DFT results

formula; symmetry; case; functional; remark; result; experimental value
CHfInNb; #164; -; SevenNet-l3i5 (machine-learned potential); -; lowest optical phonon at the zone centre (negative if imaginary) 41.10 cm⁻¹; -
Mg3CdSe4; R-3m; on the lattice of Mg3ZnSe4; DFT-PBEsol; -; "lowest optical phonon at the zone centre (negative if imaginary) 71.73 cm⁻¹; mean electronic relative permittivity 7.599; long-wavelength refractive index (mean over directions) 2.757"; -
Ruddlesden-Popper O4Sr2Ti; #139; +1.2% shear deformation between [110] and [001]; DD-r²SCANH; -; calculated smallest direct gap 4.465 eV; -
AlLaSSe; #6; -1.6% biaxial strain parallel to (001); DFT (r2SCAN); -; volume 23.5 Å³/atom; -
ordered Be2Zr0.5Ti0.5; #71; -0.5% biaxial strain parallel to (001); hybrid DFT (HSE06); -; calculated band gap 0.00 eV; -
AlTa2Zn; #38; +3% biaxial strain parallel to (001); PET-MAD-S 1.6 (machine-learned potential); without LO-TO splitting; highest zone-center phonon 362 cm-1; -
Li5AuCu4; Cmmm; -; MS-B86bl; -; formation energy -0.13 eV/atom; -
α-Pt2Si; -; -; DFT (r2SCAN); -; "lattice constant a 3.944 Å; lattice constant c 5.957 Å; density 14.99 g/cm³; mean distance to the nearest neighbour 2.471 Å"; a = 3.93, c = 5.92 Å (ZrH2 type), density = 15.196 g/cm³ (α, ZrH2 type, at 34 at.% Si, X-ray density)
YB2; C2/m; on the lattice of YC2; DFT (LDA); -; density of states within about 0.2 eV of the Fermi level 0.352 states/eV per atom; -
ordered Ba0.75Ca0.25AgSn; #5; -; MACE-MPA-0 (machine-learned potential); -; "transverse speed of sound in a polycrystal 1.756 km/s; elastic Debye temperature 188.1 K"; -
Hf2Se2Te4Zr; #156; uniaxial [11-20] strain of +0.8%; rVV10; -; volume 29.7 Å³/atom; -
AgLiO2; #53; -; DFT (LDA); -; calculated band gap 0.57 eV; -
BRh; #194; -; DFT-PBEsol; -; bulk modulus 303 GPa; -
Cl2FHSr2; #115; -; DFT-PBEsol; -; "elastic constant C33 69.59 GPa; elastic constant C44 27.90 GPa; Poisson's ratio (Hill average) 0.272; longitudinal speed of sound in a polycrystal 4.665 km/s; transverse speed of sound in a polycrystal 2.609 km/s; elastic Debye temperature 324.0 K"; -
ordered Ga0.5Al0.5P0.5Sb0.5; #156; -; DFT-PBEsol; doubtful: the gap is so narrow that the bands may be inverted; hole mass (harmonic mean over directions) 0.161 m_e; -
Cl2Cs2I2Mg; #139; uniaxial [100] strain of -1.5%; DFT-PBEsol; without LO-TO splitting; highest zone-center phonon 219 cm-1; -
As3B2In2P; #8; -; DFT-PBEsol; -; formation energy 0.22 eV/atom; -
MoTaW2; #71; -; PET-OMAD-S (machine-learned potential); -; formation energy -0.10 eV/atom; -
AlO4W; #12; +1% biaxial strain parallel to (001); PET-OMAD-S+D3(BJ) (machine-learned potential); -; "energy relative to the unstrained cell 2.093 meV/atom; mean in-plane stress, positive in tension 3.456 GPa"; -
rock-salt OSr; -; -; AFQMC; -; cohesive energy 5.210 eV/atom; cohesive energy = 247 kcal/mol (298 K)
Ag3Al; #166; -; MACE-MPA-0 (machine-learned potential); -; formation energy -0.03 eV/atom; -
Cd2MgO7Zn4; #8; -0.5% biaxial strain parallel to (001); hybrid DFT (HSE06); -; "longest distance from O to its first shell of neighbours 2.348 Å; strain normal to the (001) plane 0.542 %"; -
GeSi7; P-43m; +2.4% uniaxial strain along [111], other dimensions held; DFT (r2SCAN); -; calculated band gap 0.53 eV; -
AlNbO4; #216; fixed AlVO4 cell; DFT (r2SCAN); -; calculated band gap 5.71 eV; -
O10Sr4Ti3; #139; -1% biaxial strain parallel to (001); r²SCAN+D3(BJ); -; "energy relative to the unstrained cell 2.793 meV/atom; mean in-plane stress, positive in tension -3.657 GPa"; -
InS2Sc; #166; -; DFT (r2SCAN); -; "lattice constant a 3.753 Å; lattice constant c 22.29 Å; density 4.101 g/cm³; mean distance to the nearest neighbour 2.735 Å"; -
Al2CNSc6; #225; uniaxial [111] strain of -2.4%; DFT-PBEsol; -; resistivity at 300 K 21.8 μΩ cm; -
Ag2AuCl6Rb3; #12; -; DFT-PBEsol; -; "lowest optical phonon at the zone centre (negative if imaginary) 18.09 cm⁻¹; mean electronic relative permittivity 2.289; long-wavelength refractive index (mean over directions) 1.513"; -
ordered CuSn0.5Ge0.5Te2; #121; -; DFT (r2SCAN); -; density of states within about 0.2 eV of the Fermi level 0.257 states/eV per atom; -
Cu2InO4Sc; #10; -; DFT (LDA); -; calculated smallest direct gap 1.598 eV; -
Ag10AuPt; #69; +3% biaxial strain parallel to (100); DFT-PBEsol; -; volume 17.1 Å³/atom; -
NbPd2; #71; at 4 GPa; DFT-PBEsol; -; volume 15.0 Å³/atom; -